DFT-r2SCAN predicts that La2MnPt3Ga4 (P-4m2) has a DOS at the Fermi level (SOC included) of 0.59 per eV per atom.

DFT-r2SCAN predicts that tetragonal Mg₂Pd₂Sn (#127) has a DOS at the Fermi level (SOC included) of 0.31 per eV per atom.

DFT-r2SCAN gives monoclinic Ni₂Pt₄Cu₅ (#10) a DOS at the Fermi level (SOC included) of 0.68 per eV per atom and an atomization energy per atom with SOC of 4.53 eV/atom.

DFT-r2SCAN predicts that Ca8Al2Bi (Immm) has a DOS at the Fermi level (SOC included) of 0.54 per eV per atom.

DFT-r2SCAN gives tetragonal Ti₂VPt (#131) a DOS at the Fermi level (SOC included) of 0.93 per eV per atom and an atomization energy per atom with SOC of 5.40 eV/atom.

DFT-r2SCAN predicts that hexagonal Ba₂Mg₆Au₃ (#189) has a DOS at the Fermi level (SOC included) of 0.52 per eV per atom.

DFT-r2SCAN predicts that IrCuZn2 (Cmmm) has a DOS at the Fermi level (SOC included) of 0.25 per eV per atom and an atomization energy per atom with SOC of 3.52 eV/atom.

DFT-r2SCAN gives Hf4BN2 (Cmcm) a DOS at the Fermi level (SOC included) of 0.28 per eV per atom and an atomization energy per atom with SOC of 7.03 eV/atom.

DFT-r2SCAN predicts that Nb2CoPt (P4/mmm) has a DOS at the Fermi level (SOC included) of 0.77 per eV per atom and an atomization energy per atom with SOC of 5.99 eV/atom.

DFT-r2SCAN predicts that orthorhombic ScRhIr₂B₂ (#65) has a DOS at the Fermi level (SOC included) of 0.24 per eV per atom and an atomization energy per atom with SOC of 6.43 eV/atom.

DFT-r2SCAN gives cubic La₆Pt₁₃Zn₄ (#229) a DOS at the Fermi level (SOC included) of 0.44 per eV per atom and an atomization energy per atom with SOC of 5.21 eV/atom.

DFT-r2SCAN gives Sr3LaPt2 (C2/m) a DOS at the Fermi level (SOC included) of 0.56 per eV per atom.